{"compound": "MgZr₆Bi₂(10-10)", "space_group": "#189", "system": "20.2 Å slab", "method": "PBEsol", "calculated band gap [eV]": 0.00}
{"compound": "Z-phase NbCrN", "method": "vdW-DF-cx", "calculated band gap [eV]": 0.00}
{"compound": "CdHgS₂(11-20)", "space_group": "#156", "system": "10.4 Å slab", "method": "PBEsol", "calculated band gap [eV]": 1.17}
{"compound": "WMoSiGe₃(010)", "space_group": "#8", "system": "8.2 Å slab", "method": "r2SCAN", "calculated band gap [eV]": 0.00}
{"compound": "lanthanum yttriate", "space_group": "#148", "method": "HSE06", "calculated band gap [eV]": 5.55}
{"compound": "RbLaSe₂(11-20)", "space_group": "#166", "system": "8.8 Å slab", "method": "optB88-vdW", "calculated band gap [eV]": 2.26}
{"compound": "corundum-type indium sesquioxide(11-20)", "space_group": "#167", "system": "11.0 Å slab", "method": "HSE06", "calculated band gap [eV]": 2.01, "lab value": "bulk In2O3 (corundum type, R-3c): band gap 3.0 eV (approximate)"}
{"compound": "Ag₄SnSe₅(001)", "space_group": "#87", "system": "5.5 Å slab", "method": "LDA", "calculated band gap [eV]": 0.00}